With PBEsol on HSE06 geometries, we obtain for Nb on Zr's site next to a vacancy of O in monoclinic ZrO2 [P21/c] (charge +2, spin 1/2, on the O site with 3 Zr at a mean 2.09 Å, about C1 symmetry, nucleus: Nb with 6 O at 1.93 to 2.24 Å, part of the defect and with the most spin) (remark: transition-metal guests' couplings missed their lab check; the orbital term is left out, and may be large) an axial ⁹³Nb hyperfine coupling b (A∥ = a + 2b) of -75.1 MHz.
Calculations on a nearest-neighbor N_i–Sc_Ga pair in hexagonal GaN (spin magnetic moments of 2 and 1 μB in charge states +1 and 0, respectively) with HSE06 (remark: such barriers missed their lab check, and real ones can be far lower) yield a Marcus capture barrier (electron capture at charge +1) of 0.11 eV and a Marcus capture barrier (hole capture at charge 0) of 0.02 eV.
Calculations on a nearest-neighbor Zr_Si–Ga_Si pair in α-quartz SiO2 (charge 0, spin 1/2, about C1 symmetry, nucleus: O with 1 Ga at 1.93 Å and 1 Zr at 2.05 Å, with the most spin) with HSE06 (remark: HSE06, which gave the structure, may spread the hole too far) yield a principal ¹⁷O hyperfine value (smallest in size) of 76.9 MHz, a principal ¹⁷O hyperfine value (middle in size) of 78.2 MHz, a principal ¹⁷O hyperfine value (largest in size) of -277 MHz and a core-polarization part of the isotropic ¹⁷O hyperfine coupling of 101 MHz.
Calculations on the gas-phase reaction Hf(tBu)(OMe)3 → Hf(OMe)3 + tBu with a collision-limit estimate on ωB97M(2)//PBE0-D3(BJ) (remark: not checked against measurements) yield a log10 of an upper bound on the high-pressure rate constant in s⁻¹ (200 °C) of -10.1, a log10 of an upper bound on the high-pressure rate constant in s⁻¹ (300 °C) of -4.7 and a log10 of an upper bound on the high-pressure rate constant in s⁻¹ (400 °C) of -1.0.
With r²SCAN+rVV10//rev-vdW-DF2, we obtain for an adlayer of CH3CH(CH2)CH3 on Al/Cu-terminated θ-CuAl2(101) (1.41 nm² cell) (remark: not checked against measurements; at best metastable in rev-vdW-DF2; may be far too high, as forms that rebuild the surface were set aside) a mean formation energy per adsorbate (7.1 per nm², against CH4(g) and H2(g)) of 4.25 eV.
Calculations on an H atom (neighbours Ga at 1.60 Å (which has 3 O), Zn at 1.87 Å (4 O), In at 2.44 Å (4 O); nearest O at 2.63 and 2.65 Å) at an O vacancy holding one H (charge 0; as H on metal; the missing O was bonded to 1 In, 1 Ga and 1 Zn; nearest metals Ga at 1.7 Å, Zn at 2.2 Å, In at 2.3 Å, Ga at 2.8 Å and Ga at 3.3 Å) in amorphous InGaZnO4 of low density (5.53 g/cm³) with HSE06 on r²SCAN geometries (remark: a learned potential made the glass; it may ionize in a larger cell; this form is never the stable one in HSE06) yield a net s spin on the atom (in its PAW sphere) of 0.005 electrons.
Calculations on amorphous Ru60Ta15C25 (a-Ru60Ta15C25) (melt-and-quench method) with r²SCAN on PBEsol geometries (remark: some light atoms bonded to each other; a learned potential made the glass) yield a rough share of the projected density of states at the Fermi level (on Ru) of 86 %, a rough share of the projected density of states at the Fermi level (on Ta) of 11 % and a rough share of the projected density of states at the Fermi level (on C) of 3 %.
With r²SCAN+rVV10, we obtain for the reaction SiH2Br2(g) → SiH2Br* + Br* (dissociative adsorption) at two bonded surface atoms (bare Ge and bare Ge) on otherwise H-passivated Ge(110) surface (1.36 nm² supercell) a Si-Ge distance at the transition state (a bond that the reaction forms) of 2.74 Å, a Br-Ge distance at the transition state (a bond that the reaction forms) of 2.59 Å, a Si-Br distance at the transition state (a bond that the reaction breaks) of 2.43 Å and a lower bound on the transition state's imaginary frequency of 66 cm-1.
With rev-vdW-DF2, we obtain for CH3CHI adsorbed on a (0001) ruthenium surface already carrying 2.5 acetylacetonate groups per square nanometer (1.59 nm² cell, acac: acetylacetonate) a shortest bond from adsorbate C to surface Ru of 2.05 Å, a shortest bond from adsorbate I to surface Ru of 2.73 Å, a longest C-H bond length within the adsorbate of 1.11 Å, a C-C bond length within the adsorbate of 1.50 Å and a C-I bond length within the adsorbate of 2.32 Å.
With r2SCAN, we obtain for an O vacancy with added N near the interface of amorphous HfO2 on amorphous Al2O3 (0.1 Å into the amorphous Al2O3 from interface 1) (remark: one site in one model; includes a wider rearrangement of the stack; the same calculation in HSE06 missed its lab check) a transition level above valence band of amorphous HfO2 (+2/+1) of 1.42 eV and a transition level above valence band of amorphous HfO2 (+1/-1) of 1.57 eV.
With PBEsol on HSE06 geometries, we obtain for a nearest-neighbor Li_Ga–Fe_Ga pair in beta-Ga2O3 (charge 0, spin 5/2, on the Ga site with 4 O at a mean 1.84 Å and the Ga site with 6 O at a mean 2.00 Å, about C1 symmetry, nucleus: O with 2 Ga at 1.85 to 1.97 Å and 1 Fe at 1.93 Å, 1.93 Å from the atom with the most spin) (remark: not a gapped ground state in this method) an isotropic ¹⁷O hyperfine coupling a of -10.6 MHz, an axial ¹⁷O hyperfine coupling b (A∥ = a + 2b) of -0.99 MHz, a quadrupole coupling eQVzz/h of ¹⁷O of 5.10 MHz and a net spin on the atom (in its Voronoi cell) of 0.123 electrons.
Calculations on the surface step AlCl3* + CuI* → AlCl3I* + Cu* on the Al/Cu-terminated (001) surface of η2-CuAl, indexed with b < c < a with harmonic transition-state theory on RPBE//rev-vdW-DF2 (remark: the barrier may be too low, as DFT didn't follow the whole path) yield a log10 of the forward rate constant in s⁻¹ (200 °C, per site at unit coverages) of -5.6, a log10 of the forward rate constant in s⁻¹ (300 °C, per site at unit coverages) of -2.4, a log10 of the forward rate constant in s⁻¹ (400 °C, per site at unit coverages) of -0.2 and a log10 of the backward rate constant in s⁻¹ (300 °C, per site at unit coverages) of 5.8.
With r²SCAN+rVV10//rev-vdW-DF2, we obtain for the elementary step SiH3N(CH3)2* → SiH2N(CH3)2* + H* on the Si termination of tetragonal MoSi2(112) at 5.6 nm⁻² I precoverage (supercell area of 1.24 nm²) (remark: the same calculation in rev-vdW-DF2 missed its lab check on clean surfaces' barriers; the surface itself rearranges; the layer rearranges into a higher form than its reference, and a lower one may exist; the search may have missed a lower arrangement of the layer) an activation barrier from the adsorbed reactant of 0.64 eV.
With HSE06, we obtain for Si substituting for Al near the a-Al2O3/a-SiO2 interface (z = 1.0 Å into a-Al2O3 (z = 0 at interface 2), bonding neighbors: 4 O) (remark: one site in one model; this method missed its lab check) an effective correlation energy U (charge 0) of -0.72 eV.
Calculations on a single Rh adatom at a densely packed step edge of Ni(100) with transition-state theory on r²SCAN+rVV10 with RPBE's prefactor (remark: this method missed its lab check on barriers) yield a rate per path of hopping on the terrace (25 °C) of 0.00063 s⁻¹, a rate per path of hopping on the terrace (100 °C) of 0.89 s⁻¹, a rate per path of hopping on the terrace (250 °C) of 3400 s⁻¹ and a rate per path of hopping on the terrace (400 °C) of 340000 s⁻¹.
With r2SCAN, we obtain for a Hf_Ga center in 3C-GaP (lowest-energy configuration for each charge state) (remark: not checked against measurements) an isotropic principal value of the elastic dipole (positive if it expands the crystal) (charge +1, Fermi level at the valence band top) of 7.1 eV.
Calculations on the aqueous cleavage of the Si-Si bond of SiH2-Si on an edge of a ten-atom cage cut from silicon and capped with H, as on a (100) face (a cluster model of silicon) by acid hydrolysis with H3O⁺ (extra explicit H2O: 3, etchant: 1 mol/L, pathway: direct, no adduct) with r²SCAN-D4/SMD//B3LYP-D4 (remark: this method missed its lab check; the change with temperature is unreliable; probably too high, as the hydronium must stay beside the bond) yield a log10 of the Eyring rate per bond in s⁻¹ (80 °C, 1 mol/L of etchant) of -13.3 and a log10 of the Eyring rate per bond in s⁻¹ (160 °C, 1 mol/L of etchant) of -10.3.
With RPBE//rev-vdW-DF2, we obtain for the reaction Si2H6* + Cl* → SiH3SiH2* + HCl* on Si-terminated IrSi(011) (axes b < a < c) precovered with 8.9 Cl per nm² (1.57 nm² cell) an activation barrier from the separately adsorbed reactants of 2.16 eV and a reverse activation barrier from the separately adsorbed products of 2.66 eV.
With harmonic transition-state theory on optB88-vdW//rev-vdW-DF2, we obtain for Si3H8* → SiH3SiHSiH3* + H* on NbSi2(10-12), Si-terminated, 7.8 CH3 nm⁻² precoverage (supercell area of 1.53 nm²) (remark: the same calculation in rev-vdW-DF2 missed its lab check on clean surfaces' barriers; the barrier may be too high, as the path starts above the reactants' lowest state; the surface itself rearranges; the layer rearranges into a higher form than its reference, and a lower one may exist; may include a further rebuilding of the surface) a log10 of the reaction probability per collision from the gas (300 °C, if the layer doesn't block it) of -14.7.
With PBEsol + Kubo-Greenwood, we obtain for nitrogen atoms inserted at random interstitial positions in Ru2Al3 [#139] (defect-to-lattice-site ratio 6.0:100, frozen ions, orientationally averaged) (remark: not checked against measurements; over 15% unsure, as the sampled cells differ; the true value may be far higher, owing to localization) a residual resistivity of 313 μΩ cm and a residual resistivity per defect concentration of 52 μΩ cm per % of sites.
Calculations on the reaction (CH3)3CNH2* → (CH3)3CNH* + H* on Mo(110) precovered with 2.9 (CH3)3CN per nm² (1.75 nm² cell) with r²SCAN+rVV10//rev-vdW-DF2 (remark: the same calculation in rev-vdW-DF2 missed its lab check on clean surfaces' barriers) yield an activation barrier from the adsorbed reactant of 0.86 eV and an energy of the transition state relative to the gas-phase reactant of 0.30 eV.
Calculations on a Pt monomer on Ag(110) with transition-state theory on PBEsol with r²SCAN+rVV10's prefactor (remark: the same calculation in r2SCAN+rVV10 missed its lab check on barriers; the adatom is metastable, as it's lower once it enters or rearranges the surface; the prefactor is assumed, and may be tenfold off) yield a rate per path of exchange with a surface atom (25 °C) of 1.3e+07 s⁻¹, a rate per path of exchange with a surface atom (100 °C) of 1.4e+08 s⁻¹, a rate per path of exchange with a surface atom (250 °C) of 2.2e+09 s⁻¹ and a rate per path of exchange with a surface atom (400 °C) of 1e+10 s⁻¹.
Calculations on the band of the B-H stretch of BH bonded to B and Si (one mode per cell) at the reacting site after the step Si-H* + B2H6 → Si-B2H5* + H2 on hydrogen-terminated silicon (100)-(2×1) with one hydrogen atom at each end of every dimer (1.2 nm² surface cell) with r²SCAN+rVV10 (remark: the product may have lower forms) yield a harmonic wavenumber of 2610 cm-1, an anharmonic wavenumber (Morse estimate) of 2510 cm-1 and a harmonic wavenumber with D in place of H of 1925 cm-1.
With DD-r²SCAN, we obtain for a La_Al center in alpha-Al2O3 (lowest-energy configuration for each charge state) (remark: not checked against measurements) a lowest principal value of the elastic dipole (positive if it expands the crystal) (charge 0) of 19.5 eV, a middle principal value of the elastic dipole (positive if it expands the crystal) (charge 0) of 37.6 eV and a highest principal value of the elastic dipole (positive if it expands the crystal) (charge 0) of 37.6 eV.